Computed values

RPBE predicts that chalcopyrite CdGeP$_{2}$ in #122 has an optical dielectric constant of 12.9. As measured, CdGeP2 (I-42d) has an electronic permittivity of 9.85 (chalcopyrite).

r2SCAN+D3 predicts that rock-salt RbCl in #225 has an optical dielectric constant of 2.27. Experimentally, RbCl (Fm-3m) has an electronic permittivity of 2.2 (square of refractive index).